DFT results

## amorphous InGaZnO4, O atom (bonded to 4 Zn; 3.55 Å from the defect) at interstitial H (charge -1; as a hydroxyl; nearest metals Zn at 2.5 Å, Zn at 2.6 Å, In at 2.6 Å, In at 2.8 Å and Ga at 2.9 Å)
r2SCAN results
remark: such values missed their lab check; a learned potential made the glass; metals trap two of the electrons, and in HSE06 such forms are almost never as stable as charge +1; includes a lasting rearrangement of the glass
C_Q(¹⁷O): 2.62 MHz
EFG tensor asymmetry: 0.56